First-principles data

Task: estimate the DFT (LDA) result for Mo3W2Al (space group Pm) (remark: doubtful: it includes the strain energy of another functional's geometry).
Answer: mixing energy relative to WMo and AlMo in the P2/m structure -10.24 meV atom⁻¹